Computed values

Crystal; System; Method; Remark; Result
non-crystalline InGaZnO₄ formed by cooling at 270 kelvin per picosecond; "Ga atom (bonded to 4 O and 1 H; to 4 O without the defect; 1.71 Å from the defect) at an O vacancy holding two H (charge +2; as one H on metal and a hydroxyl; the missing O was bonded to 1 In, 1 Ga and 2 Zn; nearest metals Ga at 1.8 Å, Zn at 2.1 Å, In at 2.3 Å, Zn at 2.5 Å and Zn at 3.3 Å)"; LAK on r²SCAN geometries; "such values missed their lab check; a learned potential made the glass"; quadrupole coupling C_Q of ⁷¹Ga 15.3 MHz
a-GaZnO (Ga:Zn = 2:1); "Ga atom (bonded to 6 O; 2.89 Å from the defect) at interstitial H (charge +1; as a hydroxyl; nearest metals Zn at 2.2 Å, Zn at 2.4 Å, Zn at 2.5 Å, Ga at 2.7 Å and Zn at 2.9 Å)"; r²SCAN; "such values missed their lab check; a learned potential made the glass"; "quadrupole coupling C_Q of ⁷¹Ga -19.8 MHz; field-gradient asymmetry η 0.60"
amorphous In-Ga-Zn-O (In:Ga:Zn = 1:3:2); "Ga atom (bonded to 4 O; 3.63 Å from the defect) at an O vacancy (charge 0; the missing O was bonded to 1 In, 1 Ga and 2 Zn; nearest metals Ga at 1.4 Å, Zn at 1.4 Å, In at 2.5 Å, Zn at 2.7 Å and Zn at 3.4 Å)"; r²SCAN; "such values missed their lab check; a learned potential made the glass; the sign means little, as η is near 1"; "quadrupole coupling C_Q of ⁷¹Ga 12.9 MHz; field-gradient asymmetry η 0.98"
amorphous In-Ga-Zn-O (In:Ga:Zn = 1:1:2); "Ga atom (bonded to 5 O; 2.29 Å from the defect) at interstitial H (charge -1; as a hydroxyl; nearest metals Ga at 2.3 Å, Zn at 2.4 Å, Zn at 2.5 Å, Zn at 2.5 Å and In at 3.1 Å)"; LAK on r²SCAN geometries; "such values missed their lab check; a learned potential made the glass; it may ionize in a larger cell; metals trap two of the electrons, and in HSE06 such forms are almost never as stable as charge +1; the sign means little, as η is near 1"; quadrupole coupling C_Q of ⁷¹Ga -14.7 MHz
amorphous In-Ga oxide (In:Ga = 3:1); "Ga atom (bonded to 4 O; 3.43 Å from the defect) at an O vacancy holding one H (charge +1; as H on metal; the missing O was bonded to 3 In and 1 Ga; nearest metals In at 2.1 Å, In at 2.4 Å, In at 2.5 Å, Ga at 3.2 Å and Ga at 3.4 Å)"; HSE06 on r²SCAN geometries; "such values missed their lab check; a learned potential made the glass; includes a lasting rearrangement of the glass"; quadrupole coupling C_Q of ⁷¹Ga 16.6 MHz
amorphous Ga2O3; "Ga atom (bonded to 5 O; 1.98 Å from the defect) at an O vacancy holding one H (charge +1; as H on metal; the missing O was bonded to 3 Ga; nearest metals Ga at 1.8 Å, Ga at 2.0 Å, Ga at 2.3 Å, Ga at 3.1 Å and Ga at 3.2 Å)"; HSE06 on r²SCAN geometries; "such values missed their lab check; a learned potential made the glass"; quadrupole coupling C_Q of ⁷¹Ga -28.1 MHz
amorphous In-Ga-Zn-O (In:Ga:Zn = 2:2:1); Ga atom (bonded to 4 O at 1.80 to 1.89 Å), defect-free, melt-quenched sample 8; LAK on r²SCAN geometries; "such values missed their lab check; a learned potential made the glass"; quadrupole coupling C_Q of ⁷¹Ga 20.3 MHz
amorphous In-Ga-Zn-O (In:Ga:Zn = 3:1:2); Ga atom (bonded to 5 O at 1.85 to 2.06 Å), defect-free, melt-quenched sample 7; r²SCAN with semicore states; "such values missed their lab check; a learned potential made the glass"; quadrupole coupling C_Q of ⁷¹Ga -12.0 MHz
amorphous In-Ga oxide (In:Ga = 1:1); Ga atom (bonded to 5 O at 1.88 to 2.09 Å) (the higher in coupling of 2 such), defect-free, quenched sample 1; HSE06 on r²SCAN geometries; "such values missed their lab check; a learned potential made the glass"; quadrupole coupling C_Q of ⁷¹Ga -8.2 MHz
a-InGaO (In:Ga = 1:5); "Ga atom (bonded to 5 O; 3.82 Å from the defect) at an O vacancy holding one H (charge -1; as H on metal; the missing O was bonded to 3 Ga; nearest metals Ga at 1.8 Å, Ga at 1.9 Å, Ga at 2.2 Å, Ga at 3.3 Å and Ga at 3.9 Å)"; r²SCAN; "such values missed their lab check; a learned potential made the glass; metals trap two of the electrons, and in HSE06 such forms are almost never as stable as charge +1"; "quadrupole coupling C_Q of ⁷¹Ga -9.8 MHz; field-gradient asymmetry η 0.77"
a-InGaO (In:Ga = 1:2); "Ga atom (bonded to 5 O; 3.69 Å from the defect) at an O vacancy holding one H (charge +1; as H on metal; the missing O was bonded to 1 In and 2 Ga; nearest metals Ga at 1.9 Å, Ga at 2.0 Å, In at 2.3 Å, In at 3.3 Å and Ga at 3.5 Å)"; HSE06 on r²SCAN geometries; "such values missed their lab check; a learned potential made the glass"; quadrupole coupling C_Q of ⁷¹Ga 21.9 MHz
amorphous In-Ga-Zn-O (In:Ga:Zn = 4:2:3); "Ga atom (bonded to 4 O; 2.43 Å from the defect) at interstitial H (charge -1; as a hydroxyl; nearest metals Ga at 2.4 Å, Zn at 2.5 Å, Ga at 2.8 Å, Ga at 2.9 Å and In at 3.0 Å)"; HSE06 on r²SCAN geometries; "such values missed their lab check; a learned potential made the glass; it may ionize in a larger cell; metals trap two of the electrons, and in HSE06 such forms are almost never as stable as charge +1; includes a lasting rearrangement of the glass"; quadrupole coupling C_Q of ⁷¹Ga 8.9 MHz
amorphous In-Ga-Zn-O (In:Ga:Zn = 1:2:1); Ga atom (bonded to 4 O at 1.82 to 1.91 Å) (the lower in coupling of 2 such), defect-free, melt-quenched sample 1; LAK on r²SCAN geometries; "such values missed their lab check; a learned potential made the glass"; quadrupole coupling C_Q of ⁷¹Ga 21.4 MHz
amorphous In-Ga-Zn oxide (In:Ga:Zn = 1:4:1); Ga atom (bonded to 5 O at 1.86 to 2.16 Å), defect-free, quenched sample 2; r²SCAN with semicore states; "such values missed their lab check; a learned potential made the glass"; quadrupole coupling C_Q of ⁷¹Ga 12.4 MHz
amorphous In-Ga-Zn-O (In:Ga:Zn = 4:1:1); "Ga atom (bonded to 5 O; 3.56 Å from the defect) at interstitial H (charge -1; as H on metal; nearest metals In at 1.8 Å, In at 2.5 Å, In at 2.9 Å, Zn at 3.3 Å and Zn at 3.5 Å)"; r²SCAN; "such values missed their lab check; a learned potential made the glass; usually not the lowest form at this charge; includes a lasting rearrangement of the glass"; "quadrupole coupling C_Q of ⁷¹Ga 14.6 MHz; field-gradient asymmetry η 0.63"
amorphous In-Ga-Zn-O (In:Ga:Zn = 2:1:1); "Ga atom (bonded to 4 O; 3.46 Å from the defect) at an O vacancy (charge +2; the missing O was bonded to 2 In and 1 Ga; nearest metals In at 2.3 Å, Ga at 2.4 Å, In at 2.4 Å, In at 2.7 Å and Ga at 3.5 Å)"; r²SCAN; "such values missed their lab check; a learned potential made the glass; includes a lasting rearrangement of the glass"; "quadrupole coupling C_Q of ⁷¹Ga 18.0 MHz; field-gradient asymmetry η 0.45"
a-GaZnO (Ga:Zn = 5:1); "Ga atom (bonded to 5 O; 3.43 Å from the defect) at interstitial H (charge +1; as a hydroxyl; nearest metals Ga at 2.5 Å, Zn at 2.6 Å, Ga at 2.8 Å, Ga at 3.4 Å and Zn at 3.5 Å)"; HSE06 on r²SCAN geometries; "such values missed their lab check; a learned potential made the glass; includes a lasting rearrangement of the glass; the sign means little, as η is near 1"; quadrupole coupling C_Q of ⁷¹Ga -10.9 MHz
amorphous In-Ga-Zn-O (In:Ga:Zn = 5:1:6); Ga atom (bonded to 4 O at 1.82 to 1.89 Å), defect-free, melt-quenched sample 4; r²SCAN; "such values missed their lab check; a learned potential made the glass"; "quadrupole coupling C_Q of ⁷¹Ga 9.2 MHz; field-gradient asymmetry η 0.47"